SG4 gives a (110) slab of TiRuIrAl (roughly 11 Å in thickness, outermost Al sites occupied by Tl) a density of states N(E) averaged over approximately EF ± 0.2 eV of 0.590 states/eV per atom.
MS-PBEl predicts that a (0 0 1)-oriented Y2AgSe surface (#63) (4.1 Å slab) has a calculated bandgap energy of 0.00 eV.